Crystal & Space group & Case & Method & Result & lab value \\
\hline
Ga$_{6}$AlN$_{7}$ & C2/m & on the lattice of Sc6AlN7 & GGA-PBE & ⟨d$_{NN}$⟩ 2.095 Å; average Ga-site bond length (6 nearest neighbors) 2.247 Å & - \\
β-quartz silicon dioxide & - & - & GW (G₀W₀@PBE) & calculated band gap E$_{g}$ 8.65 eV & SiO2 (quartz, P3121): band gap 9.0 eV (approximate) \\